Computed values

We ran DD-PBE0 on HSE06 geometries on a substitutional Se impurity in diamond (carbon) (q = +1, S = 1/2, approximate Cs symmetry) and found that its total spin-up minus spin-down population of the C atoms is 0.75 electrons and its total spin-up minus spin-down population of the Se atoms is 0.25 electrons.
We ran DD-PBE0 on HSE06 geometries on a vanadium-for-Si substitution in 3C-silicon carbide (3C polytype, 0 charge state, spin 1/2, roughly D2d symmetry) and found that its total spin-up minus spin-down population of the C atoms is -0.05 electrons, its total spin-up minus spin-down population of the Si atoms is 0.07 electrons and its total spin-up minus spin-down population of the V atoms is 0.98 electrons.
When a C–Sc defect pair (C<sub>O</sub>–Sc<sub>Hf</sub>) in monoclinic hafnium oxide (net charge +2, electron spin 1/2, host O site with 3 bonds to Hf averaging 2.08 Å, symmetry close to C1) is calculated with PBEsol on HSE06 geometries, the total spin-up minus spin-down population of the C atoms is 0.48 electrons, the total spin-up minus spin-down population of the Hf atoms is 0.19 electrons, the total spin-up minus spin-down population of the O atoms is 0.32 electrons and the total spin-up minus spin-down population of the Sc atoms is 0.01 electrons.
We ran DD-PBE0 on HSE06 geometries on a C–Ga defect pair (C<sub>O</sub>–Ga<sub>In</sub>) in bixbyite indium oxide (net charge +3, electron spin 1/2, host In site with 6 bonds to O averaging 2.19 Å, symmetry close to C1) (remark: probably depends on the cell's size) and found that its total spin-up minus spin-down population of the C atoms is 0.02 electrons, its total spin-up minus spin-down population of the Ga atoms is 0.03 electrons, its total spin-up minus spin-down population of the In atoms is 0.45 electrons and its total spin-up minus spin-down population of the O atoms is 0.50 electrons.